Calculations on As on Si's site in CdSiAsP (space group Cc) with HSE06 hybrid DFT yield a transition level above valence band (+1/0) of 1.26 eV, a transition level below conduction band (+1/0) of 0.56 eV, a transition level above valence band (0/-1) of 1.56 eV and a transition level below conduction band (0/-1) of 0.26 eV.

With r2SCAN meta-GGA, we obtain for the (110) surface of Li2CdSiS4 (space group Pmn21) (ending in Cd over S) an outer atoms move out from slab middle (Cd) of -0.62 Å.

Calculations on the O self-interstitial (O_i) in Ta2Ca4O9 (space group P2_1/c, #14) (growth conditions giving the lowest defect formation energy) with r2SCAN with HSE06 band edges (remark: further charges may be stable) yield a formation energy with Fermi level in mid gap of 2.26 eV.

With r2SCAN meta-GGA, we obtain for the (001) surface of Pd2LuSi2 (space group I4/mmm, #139) (top layer half a plane of Lu, then Si) a surface energy of 1.90 J/m².

Calculations on a Li substitutional on Ca (LiCa) in Ca4SiN4 (space group P2_1/c, #14) (4e (0.35, 0.65, 0.23)) with r2SCAN with HSE06 band edges yield an emission width at 300 K (electron capture at charge 0) of 0.46 eV.

With r2SCAN meta-GGA, we obtain for the (112) surface of CuPtNiHf (space group I-4m2, #119) (top layer CuPtNiHf, then CuPtNiHf) a work function of 4.54 eV.

With r2SCAN meta-GGA, we obtain for the (010) surface of RuTb2B6 (space group Pbam, #55) (top layer B, then B) a work function of 4.57 eV.

With r2SCAN+rVV10 with HSE06 band edges, we obtain for N on S's site in Ag3TaS4 (space group P-43m) (in the growth that favours it most) (remark: further charges may be stable) a formation energy with Fermi level in mid gap of 2.84 eV.

With r2SCAN with HSE06 band edges, we obtain for a Si substitutional on Ga (SiGa) in AlGa3N4 (space group Pm, #6) (1b lattice site, (x, y, z) = (0.0, 0.5, 0.5), growth limit where this defect forms most easily) a formation energy with Fermi level at valence band top (charge +1) of -2.40 eV and a formation energy with Fermi level at valence band top (charge 0) of 1.28 eV.

With r2SCAN with HSE06 band edges, we obtain for In on Ti's site in In2TiO5 (space group Pnma) an emission width at 300 K (electron capture at charge 0) of 0.61 eV.

Calculations on La on Zr's site next to interstitial H in ZrSiO4 (space group I41/amd) with HSE06 hybrid DFT yield a net spin moment (charge +2) of 2 μB, a net spin moment (charge 0) of 0 μB and a net spin moment (charge -2) of 0 μB.

With r2SCAN meta-GGA, we obtain for the (100) surface of Ir2Si (space group Pnma, #62) (top layer Si, then Ir) an outer atoms move out from slab middle (Si) of -0.32 Å.

Calculations on a H interstitial (H_i) in β-LiAsSe2 (growth conditions giving the lowest defect formation energy) with r2SCAN with HSE06 band edges yield a formation energy with Fermi level at valence band top (charge +1) of 0.40 eV, a formation energy with Fermi level at valence band top (charge 0) of 1.60 eV and a formation energy with Fermi level at valence band top (charge -1) of 2.23 eV.

Calculations on the Cr_Sb + Sb_Cr antisite pair in double perovskite CrCa2SbO6 (charge: 0) with r2SCAN+U yield an energy to exchange two nearby atoms of 1.02 eV.

Calculations on an Y antisite on the Bi site (YBi) in BiYO4 (space group P2/c, #13) (at the chemical potentials of the host's decomposition phases) with r2SCAN with HSE06 band edges (remark: further charges may be stable) yield a formation energy with Fermi level at valence band top (charge 0) of 2.21 eV, a formation energy with Fermi level at valence band top (charge -1) of 3.56 eV and a formation energy with Fermi level at valence band top (charge -2) of 4.68 eV.

With HSE06 hybrid DFT, we obtain for the (001) surface of LiBiF4 (space group I41/a) (ending in 2 F over LiBi, from the bulk band edges) an electron affinity of 2.75 eV.

With r2SCAN+rVV10 with HSE06 band edges, we obtain for the F self-interstitial (F_i) in SnB2O3F2 (space group P31m, #157) a zero phonon line (electron capture at charge 0) of 3.96 eV, a relaxation energy (electron capture at charge 0) of 1.86 eV, an emission peak if radiative (electron capture at charge 0) of 2.10 eV and an emission width at 300 K (electron capture at charge 0) of 0.90 eV.

Calculations on the (010) surface of orthorhombic perovskite TmLaO3 (top layer half a plane of LaO, then O) with r2SCAN meta-GGA (remark: 4f levels left out) yield a filled surface states above valence top of 0.13 eV, an empty surface states below conduction bottom of 1.68 eV and a tensile surface stress averaged over directions of 0.4 N/m.

With r2SCAN meta-GGA, we obtain for Ag2Mg4Sr (space group P4_2/mnm, #136) a volume of 23.8 Å³ per atom.

With r2SCAN with HSE06 band edges, we obtain for a Si substitutional on B (SiB) in Sr3B6O11F2 (space group P2_1, #4) (2a position (0.1, 0.86, 0.94), optimal growth conditions for forming this defect) a formation energy with Fermi level in mid gap of 0.39 eV.

With r2SCAN with HSE06 band edges, we obtain for Ho on Cu's site in CuMg2GaSe4 (space group I-42m) (in the growth that favours it most) (remark: further charges may be stable) a formation energy with Fermi level in mid gap of 1.96 eV.

Calculations on a neutral O vacancy (VO) in CuFeO5P (space group Pnma, #62) (O-rich growth conditions, 4c site at fractional coordinates (0.42, 0.25, 0.37)) with r2SCAN+U yield a change of net moment of 0.0 μB.

With r2SCAN meta-GGA, we obtain for the (0001) surface of Y10In3Sn3 (space group P-62m) (ending in half a plane of Y over Y3In3) a work function of 3.06 eV.

With r2SCAN+rVV10 with HSE06 band edges, we obtain for a Re substitutional on In (ReIn) in InAs (growth conditions giving the lowest defect formation energy) a formation energy with Fermi level in mid gap of 2.40 eV.